Crystal  Symmetry  System  Method  Calculated band gap [eV]
InAu7O4  C2/m  +2% biaxial strain in the (100) plane  HSE06@PBE  1.23
ZrNi4Ag  F-43m  -  AM05  0.00